First-principles data

Within HSE06-D3(BJ)//r2SCAN+rVV10, the etch step (*O)SiCl3 + HCl(g) + H2O(g) → *OH + H2O(g) + SiCl4(g) (HCl breaking the last Si-O back bond, with H2O as the proton's relay; once the site has reacted with 2 HCl) on α-cristobalite SiO2(101) with 4.9 Cl per nm² (1.63 nm² cell) (remark: r2SCAN+rVV10 missed its lab check on barriers) is found to have an E<sub>act</sub> (adsorbed reactants → TS) of 1.64 eV, a transition-state energy relative to the separated reactants of 1.01 eV, a reverse activation energy relative to the adsorbed products of 1.72 eV and a ΔE<sub>overall</sub> (maximum of later-state minus earlier-state energy, incl. desorption) of 1.64 eV.